tetragonal Ga4 Ir3 Pt1 (110) surface (No. 123), 4.1 Å thick layer by DFT-PBEsol (remark: doubtful) → N(E) within ~0.2 eV of EF 0.726 states/eV per atom